r2SCAN+rVV10 run on HgAuUTe3 [Cmcm] finished: mean Hg Bader volume = 28.1 Å³, mean Au Bader volume = 24.7 Å³, mean U Bader volume = 21.8 Å³, mean Te Bader volume = 33.2 Å³
DFT (r2SCAN) run on SnZnLa2S5 [Cmc2_1] finished: mean La Bader volume = 21.1 Å³, mean Zn Bader volume = 12.7 Å³, mean Sn Bader volume = 20.5 Å³, mean S Bader volume = 26.6 Å³
r2SCAN+U run on perovskite holmium chromite finished: mean Ho Bader volume = 12.4 Å³, mean Cr Bader volume = 7.4 Å³, mean O Bader volume = 11.4 Å³
DFT (r2SCAN) run on MgAlB4 [Pbam] finished: mean Mg Bader volume = 5.2 Å³, mean Al Bader volume = 4.1 Å³, mean B Bader volume = 11.6 Å³
r2SCAN+rVV10 run on Zn2HgBr6 [C2/c] finished: mean Hg Bader volume = 23.4 Å³, mean Zn Bader volume = 13.7 Å³, mean Br Bader volume = 35.9 Å³
r2SCAN+rVV10 run on GaTlNa2Se4 [I-42m] finished: mean Na Bader volume = 10.3 Å³, mean Tl Bader volume = 22.8 Å³, mean Ga Bader volume = 13.6 Å³, mean Se Bader volume = 34.0 Å³
DFT (r2SCAN) run on AlMn2Sc [P4mm] finished: mean Sc Bader volume = 12.7 Å³, mean Mn Bader volume = 17.0 Å³, mean Al Bader volume = 20.0 Å³
DFT (r2SCAN) run on Mo4V8Ga3S24 [P1] finished: mean Ga Bader volume = 12.5 Å³, mean V Bader volume = 9.1 Å³, mean Mo Bader volume = 13.1 Å³, mean S Bader volume = 22.0 Å³
DFT (r2SCAN) run on Mo2WV [P4/mmm] finished: mean V Bader volume = 10.7 Å³, mean W Bader volume = 16.9 Å³, mean Mo Bader volume = 16.4 Å³
DFT (r2SCAN) run on CuPd4Sr2Ge3 [P-4m2] finished: mean Sr Bader volume = 18.0 Å³, mean Pd Bader volume = 21.5 Å³, mean Cu Bader volume = 15.3 Å³, mean Ge Bader volume = 18.9 Å³
DFT (r2SCAN) run on Ga2YSr [P4/mmm] finished: mean Sr Bader volume = 21.0 Å³, mean Y Bader volume = 17.5 Å³, mean Ga Bader volume = 32.3 Å³
r2SCAN+rVV10 run on La5Bi3 [P63/mcm] finished: mean La Bader volume = 28.8 Å³, mean Bi Bader volume = 41.8 Å³
DFT (r2SCAN) run on Pt7Pd4Sb [C2/m] finished: mean Pd Bader volume = 14.1 Å³, mean Pt Bader volume = 16.4 Å³, mean Sb Bader volume = 15.0 Å³
DFT (r2SCAN) run on VMoCo6 [P-6m2] finished: mean V Bader volume = 9.1 Å³, mean Mo Bader volume = 12.5 Å³, mean Co Bader volume = 11.1 Å³
DFT (r2SCAN) run on monazite-type praseodymium orthovanadate finished: mean Pr Bader volume = 16.7 Å³, mean V Bader volume = 7.3 Å³, mean O Bader volume = 14.4 Å³
DFT (r2SCAN) run on Zr3P [Pnma] finished: mean Zr Bader volume = 19.0 Å³, mean P Bader volume = 22.8 Å³